First-principles data

TM gives hexagonal WC in P-6m2 (+2.25% shear strain between [0001] and [11-20]) an electronic density of states near the Fermi level (within about 0.2 eV) of 0.139 states/eV per atom, an E_strain of 5.285 meV per atom and a σ_shear of 7.228 GPa.